Al(N(CH3)2)3Br adsorbed on Al/Sc-terminated Al3Sc(111) by r2SCAN+rVV10//rev-vdW-DF2 (remark: the same calculation in rev-vdW-DF2 missed its lab check) => formation energy w.r.t. Al(s) + HBr(g) + CH₄(g) + NH₃(g) + H₂(g) 1.78 eV